First-principles data

r²SCAN run on underdense amorphous InGaZnO4 of density 4.75 g/cm³, Zn atom (bonded to 4 O; 3.95 Å from the defect) at an O vacancy (charge 0; the missing O was bonded to 2 In and 1 Ga; nearest metals Ga at 1.6 Å, In at 1.8 Å, In at 2.4 Å, Ga at 3.4 Å and In at 3.6 Å) (remark: not checked against measurements; a learned potential made the glass; with the core hole its sign may differ) finished: initial-state ΔBE(Zn 1s) vs. the Zn mean in the defect-free film = -0.31 eV, Zn 1s binding energy shift in the initial-state approximation, relative to the same atom without the defect = -0.11 eV